Computed values

the reaction Al(C2H5)2(acac)* → Al(C2H5)2* + acac* on Al/Sc-terminated Al3Sc(111), acac: acetylacetonate
functional: rev-vdW-DF2
remark: DFT didn't follow the whole path
length of the breaking Al-O bond in the transition state: 1.88 Å
magnitude of the TS imaginary frequency with the slab atoms held fixed: 63 cm^-1
net Bader charge of the adsorbate at the transition state: -1.89 e
E_ZPE(TS) − E_ZPE(IS): -0.02 eV

oxygen-vacancy–selenium complex near the amorphous SiO₂/amorphous InGaZnO₄ interface (model no. 2), 0.5 Å into the amorphous InGaZnO4 from interface 1
functional: DFT-HSE06
remark: one site in one model
spin-only total magnetic moment of the supercell, charge state +2: 0.00 μ_B
shortest bond length of the Se atom, to O, charge state +2: 1.811 Å
atomic charge of Se in the intrinsic atomic orbital basis, charge state +2: -0.09 e

gas-phase reaction LaCl3 + NH3 → LaCl2(NH2) + HCl
functional: r2SCAN-D4//PBE0-D3(BJ)
remark: not checked against measurements
298 K reaction enthalpy: 120.6 kJ/mol

amorphous SiO₂ surface bearing 4.1 OH groups per nm², reaction O-H* + Ru(tmm)(CO)3 → O-Ru(CO)3(tmm·H)* (Ru(tmm)(CO)3 = tricarbonyl(trimethylenemethane)ruthenium) at a full inhibitor layer of butyl(dimethylamino)dimethylsilane (bound by SiMe2(nBu)(NMe2) + H* → SiC6H15* + C2H7N; 2.1 per nm²), less one molecule per cell,, 1.45 nm² cell, gas at 10 Pa
functional: transition-state theory on r2SCAN+rVV10
remark: not checked against measurements; from a constrained structure, not a true saddle; one patch of a glass that a learned potential made; the slab has a lower form; with estimated vibrations
Arrhenius activation energy for reaction from the adsorbed state (250 °C): 1.22 eV
log10 of the prefactor of the reaction from the adsorbed state in s⁻¹ at 250 °C: 11.9
lg(k/s⁻¹) for the reaction starting from the adsorbed state, 250 °C: 0.2
log10 of the reverse rate constant in s⁻¹ at 250 °C: 1.5
base-10 logarithm of the per-site forward rate in s⁻¹ at 250 °C, assuming no reverse reaction: -7.7

an isolated pair of neutral He and Ga atoms, lowest electronic state found, head-on collision, by centre-of-mass energy
functional: scalar-relativistic ωB97M-V
remark: not checked against measurements
minimum interatomic separation R_min in a collision at 1 eV: 1.726 Å
minimum interatomic separation R_min in a collision at 3 eV: 1.385 Å
minimum interatomic separation R_min in a collision at 10 eV: 1.065 Å
minimum interatomic separation R_min in a collision at 30 eV: 0.818 Å
minimum interatomic separation R_min in a collision at 100 eV: 0.569 Å
minimum interatomic separation R_min in a collision at 300 eV: 0.3751 Å

NH/Pt(111), 1.29 nm² cell
functional: rev-vdW-DF2
remark: the surface itself rearranges; at best metastable in rev-vdW-DF2
φ (coverage 14.0 nm⁻²): 2.45 eV
mean Bader partial charge summed over each adsorbate, at 14.0 adsorbates per square nanometer: -0.52 e

the reaction Al(CH3CH(CH2)CH3)2(CH3)* → Al(CH3CH(CH2)CH3)(CH3)* + CH3CH(CH2)CH3* on Al-terminated γ-TiAl(110)
functional: harmonic transition-state theory on RPBE//rev-vdW-DF2
remark: the reactant is unbound in this method, so this means little
lg(k_fwd/s⁻¹) at 200 °C: 12.9
lg(k_fwd/s⁻¹) at 300 °C: 13.0
lg(k_fwd/s⁻¹) at 400 °C: 13.0

splitting of CCHCH₂CCCHCHC* into co-products CCH₂CHC* and CCHCHC* on the (211) face of rhodium
functional: harmonic transition-state theory on rev-vdW-DF2
remark: this method missed its lab check on barriers
lg(k_fwd/s⁻¹) at 200 °C: -3.6
lg(k_fwd/s⁻¹) at 300 °C: -0.7
lg(k_fwd/s⁻¹) at 400 °C: 1.4
log10 of the reverse rate coefficient in s⁻¹ per surface site at 300 °C, for unit coverages of the reacting species: -1.6

reaction Al(Me-amd)(C2H5)2* → Al(Me-amd)(C2H5)* + C2H5* on Al-terminated θ-CuAl2(001), Me-amd: N,N'-dimethylacetamidinate
functional: optB88-vdW//rev-vdW-DF2
remark: this method puts whole depositions too far uphill
Δ_rE for separately adsorbed species: -0.23 eV

the aqueous cleavage of the Si-O bond of Si(CH3)2(OH)-OSi(OH)3 (a cluster model of a low-k organosilicate) by HF2⁻, 3 further explicit waters, etchant at 1 mol/L, direct path with no adduct
functional: PBE0-D3(BJ)/SMD//B3LYP-D4
remark: this method missed its lab check; a lower path may exist
maximum Gibbs energy rise from the reactants or any minimum to a later transition state at 25 °C: 89.8 kJ/mol
log₁₀(k_TST/s⁻¹) per bond (25 °C, [etchant] = 1 M): -2.9

the reaction CH2CH* + O* → CH2C* + OH* on Ir(111)
functional: harmonic transition-state theory on RPBE//rev-vdW-DF2
log10 of the forward rate coefficient in s⁻¹ per surface site at 200 °C, for unit coverages of the reactants: 1.2
log10 of the forward rate coefficient in s⁻¹ per surface site at 300 °C, for unit coverages of the reactants: 3.4
log10 of the forward rate coefficient in s⁻¹ per surface site at 400 °C, for unit coverages of the reactants: 4.9
log10 of the reverse rate coefficient in s⁻¹ per surface site at 300 °C, for unit coverages of the reacting species: 1.2

gas-phase dissociative electron attachment e⁻ + Y(SMe)3 → Y(SMe)2⁻ (rearranged) + SMe
functional: PBE0-D3(BJ)//ωB97X-D3(BJ)
remark: not checked against measurements
thermochemical threshold at 0 K: 2.84 eV